Calculated properties

GGA-PBE gives HfRuTi2O8 [P2] (remark: doubtful: the average over energy may be far from the value at the Fermi level itself, and can even change the other way) a degree of spin polarisation around E_F of -80.84 %.
DFT-LDA gives PbZnBiCl [No. 187] (-1% (0001) biaxial strain) a D(E) averaged from about 0.2 eV below to about 0.2 eV above E_F of 0.258 states/eV per atom.
PBE+U predicts that Gd2Mn3Sb4S12 [Cm] has a net spin moment of 0.43 μB per atom.
SCAN predicts that Cu2PbO2 [No. 15] has an electron effective mass of 0.41 m_e.
GGA-PBE predicts that Nb2Se5 [I4/mmm] (at 4 GPa) has a change in cell volume of -11.32 %.
DFT-LDA predicts that LiFeS2 [No. 164] (under +1.8% shear between [0001] and [1-100]) has a D(E) averaged from about 0.2 eV below to about 0.2 eV above E_F of 0.888 states/eV per atom, a Fermi velocity averaged over the Fermi surface of 1.420 10⁵ m/s, a degree of spin polarisation around E_F of -77.84 %, a largest local spin magnetic moment μ_spin of 0.853 μB, an elastic strain energy of 0.659 meV per atom and a tangential stress of 0.872 GPa.
GGA-PBEsol gives FeMnSSe [No. 160] a ρ_calc of 6.406 g/cm³, an average nearest-neighbor distance ⟨d_NN⟩ of 2.337 Å, a unit-cell parameter a of 3.482 Å, a lattice constant c of 16.42 Å and a mean distance d_avg of the 6 nearest atoms from the Fe site of 2.403 Å.
GGA-PBE gives LaNi2Zn [P63/mmc] a D(E) averaged from about 0.4 eV below to about 0.4 eV above E_F of 0.619 states/eV per atom.